Within rVV10, β-krypton(II) fluoride (#136) is found to have a calculated band gap of 2.21 eV.